Calculated properties

We ran AM05 on MgMoN2 (space group P63/mmc) (+1% uniaxial strain along [0001]) and found that its calculated Eg (direct) is 1.702 eV. When rhombohedral Ta2CrCo3 (space group R-3m, no. 166) is calculated with PBEsol, the B0 is 273 GPa. We ran rMGGAC on monoclinic Hf2TaReS4Se4 (space group C2/m, no. 12) and found that its DOS near EF (about ±0.4 eV) is 0.460 states/eV per atom. We ran PBEsol on rhombohedral ZnZrF6 (zinc hexafluorozirconate) (space group R-3, no. 148) and found that its density is 3.463 g/cc and its mean distance to the closest neighbouring atom is 2.008 angstrom. When In2GaAlO6 (space group P-6m2) (+0.8% biaxial strain in the (0001) plane) is calculated with r2SCAN, the (0001) out-of-plane strain is -0.732 %. When rhombohedral CdSnO3 (cadmium metastannate) (space group R3c, no. 161) is calculated with LDA (remark: doubtful: it includes the strain energy of another functional's geometry), the ΔHf is -1.72 eV atom⁻¹. When tetragonal ScRhGaAl4 (space group P4/mmm, no. 123) is calculated with HSE06 (remark: without LO-TO splitting), the highest Γ-point phonon frequency is 364 1/cm. When tetragonal Cu2CdCl4 (space group P-42m, no. 111) is calculated with PET-OMAD-S (machine-learned potential), the C44 is 10.94 GPa, the νH is 0.355, the longitudinal acoustic velocity (polycrystalline average) is 2.922 km s⁻¹, the polycrystalline transverse sound velocity is 1.385 km s⁻¹ and the θD from the mean sound velocity is 163.8 K.